First-principles data

| Formula | Space group | System | Method | Remark | Result |
|---|---|---|---|---|---|
| InAgTeSe | Cc | Ag antisite on the In site (Ag$_{\mathrm{In}}$) | r²SCAN+rVV10 with HSE06 band edges | further charges may be stable | unpaired electron count at charge 0 2; unpaired electron count at charge -1 1; unpaired electron count at charge -2 0.00 |
| SnBeAg$_{2}$S$_{4}$ | I-4 | vacant Be site (Va$_{\mathrm{Be}}$) | r²SCAN with HSE06 band edges | further charges may be stable | unpaired electron count at charge 0 0.00; unpaired electron count at charge -1 1; unpaired electron count at charge -2 0.00 |
| Hf$_{3}$Ba$_{2}$O$_{8}$ | C2/m | La incorporated on the Ba sublattice (La$_{\mathrm{Ba}}$) | r²SCAN with HSE06 band edges | further charges may be stable | unpaired electron count at charge +1 0.00; unpaired electron count at charge 0 1 |
| corundum (alumina) | - | Na in an interstitial position (Na$_{\mathrm{i}}$) | r²SCAN with HSE06 band edges | further charges may be stable | unpaired electron count at charge +1 0.00; unpaired electron count at charge 0 1 |
| YLa$_{3}$O$_{6}$ | Ia-3 | Y antisite on the La site (Y$_{\mathrm{La}}$) | r²SCAN with HSE06 band edges | - | unpaired electron count at charge +2 0.00; unpaired electron count at charge +1 1; unpaired electron count at charge 0 0.00 |
| Al$_{2}$CaTe$_{4}$ | P4/nbm | Te antisite on the Al site (Te$_{\mathrm{Al}}$), site 2d at 0.75 0.25 0.5 | r²SCAN+rVV10 with HSE06 band edges | - | unpaired electron count at charge +1 0.00; unpaired electron count at charge 0 1; unpaired electron count at charge -1 0.00; unpaired electron count at charge -3 0.00 |
| Zn$_{2}$MoO$_{7}$Te | P2$_{1}$ | vacant Te site (Va$_{\mathrm{Te}}$) | r²SCAN with HSE06 band edges | further charges may be stable | unpaired electron count at charge +2 0.00; unpaired electron count at charge +1 1; unpaired electron count at charge 0 0.00; unpaired electron count at charge -2 0.00; unpaired electron count at charge -3 1; unpaired electron count at charge -4 0.00 |
| TiSi$_{2}$O$_{6}$ | C2/c | vacant O site (Va$_{\mathrm{O}}$), site 8f at 0.14 0.49 0.96 | r²SCAN with HSE06 band edges | - | unpaired electron count at charge +2 0.00; unpaired electron count at charge +1 1; unpaired electron count at charge 0 0.00 |
| MgBa$_{2}$As$_{2}$ | Cmc2$_{1}$ | Co incorporated on the Mg sublattice (Co$_{\mathrm{Mg}}$) | r²SCAN+rVV10 with HSE06 band edges | - | unpaired electron count at charge +1 4; unpaired electron count at charge 0 3; unpaired electron count at charge -1 2 |
| magnesium orthosilicate (Mg$_{2}$SiO$_{4}$) | Cmc2$_{1}$ | Li incorporated on the Mg sublattice (Li$_{\mathrm{Mg}}$), site 4a at 0 0.36 0.17 | r²SCAN with HSE06 band edges | further charges may be stable | unpaired electron count at charge 0 1; unpaired electron count at charge -1 0.00 |
| Au$_{2}$SrO$_{4}$ | I4$_{1}$/a | C incorporated on the O sublattice (C$_{\mathrm{O}}$) | r²SCAN with HSE06 band edges | - | unpaired electron count at charge +1 1; unpaired electron count at charge 0 0.00 |
| scandium carbodiimide (Sc$_{2}$(CN$_{2}$)$_{3}$) | R-3c | Zn incorporated on the Sc sublattice (Zn$_{\mathrm{Sc}}$) | r²SCAN with HSE06 band edges | further charges may be stable | unpaired electron count at charge 0 1; unpaired electron count at charge -1 0.00 |
| CdCu$_{2}$SiSe$_{3}$S | Cm | N incorporated on the S sublattice (N$_{\mathrm{S}}$) | r²SCAN with HSE06 band edges | - | unpaired electron count at charge 0 1; unpaired electron count at charge -1 0.00 |
| Ruddlesden-Popper Al$_{2}$La$_{2}$SrO$_{7}$ | I4/mmm | Sr antisite on the La site (Sr$_{\mathrm{La}}$) | r²SCAN with HSE06 band edges | further charges may be stable | unpaired electron count at charge 0 1; unpaired electron count at charge -1 0.00 |
| PbFCl-type NdSF | - | N incorporated on the S sublattice (N$_{\mathrm{S}}$) | r²SCAN with HSE06 band edges | further charges may be stable | unpaired electron count at charge +2 1; unpaired electron count at charge 0 1; unpaired electron count at charge -1 0.00 |
| Na4MgTeO6 | C2 | O vacancy, site 4c at 0.23 0.48 0.3 | r²SCAN with HSE06 band edges | further charges may be stable | unpaired electron count at charge +2 0.00; unpaired electron count at charge +1 1; unpaired electron count at charge 0 0.00 |
| SrAs$_{2}$O$_{6}$ | P-31m | native As interstitial (As$_{\mathrm{i}}$) | r²SCAN with HSE06 band edges | - | unpaired electron count at charge +5 0.00; unpaired electron count at charge +3 0.00; unpaired electron count at charge +1 0.00; unpaired electron count at charge 0 1; unpaired electron count at charge -1 0.00 |
| Cu2HgO4 | I41/a | O vacancy | r²SCAN with HSE06 band edges | further charges may be stable | unpaired electron count at charge +2 0.00; unpaired electron count at charge +1 1; unpaired electron count at charge 0 0.00 |
| rocksalt barium selenide | - | As incorporated on the Se sublattice (As$_{\mathrm{Se}}$) | r²SCAN+rVV10 with HSE06 band edges | - | unpaired electron count at charge +3 0.00; unpaired electron count at charge +1 2; unpaired electron count at charge 0 1; unpaired electron count at charge -1 0.00 |
| Mg3TeO6 | R3 | Li on Mg's site, site 3a at 0 0 0.49 | r²SCAN with HSE06 band edges | further charges may be stable | unpaired electron count at charge 0 1; unpaired electron count at charge -1 0.00 |
| RhBa$_{4}$SbO$_{8}$ | Cmmm | vacant Sb site (Va$_{\mathrm{Sb}}$) | r²SCAN with HSE06 band edges | further charges may be stable | unpaired electron count at charge -1 4; unpaired electron count at charge -2 3; unpaired electron count at charge -3 2 |
| In3PO4 | P63 | interstitial In | r²SCAN with HSE06 band edges | - | unpaired electron count at charge +1 0.00; unpaired electron count at charge 0 1 |
| InCa$_{3}$P$_{3}$ | Pnma | native In interstitial (In$_{\mathrm{i}}$) | r²SCAN with HSE06 band edges | - | unpaired electron count at charge +3 0.00; unpaired electron count at charge +2 1; unpaired electron count at charge 0 1; unpaired electron count at charge -1 0.00; unpaired electron count at charge -2 1; unpaired electron count at charge -3 0.00 |
| calcium orthotellurate (Ca$_{3}$TeO$_{6}$) | P2$_{1}$/c | native O interstitial (O$_{\mathrm{i}}$) | r²SCAN with HSE06 band edges | - | unpaired electron count at charge +2 0.00; unpaired electron count at charge +1 1; unpaired electron count at charge 0 0.00; unpaired electron count at charge -2 0.00 |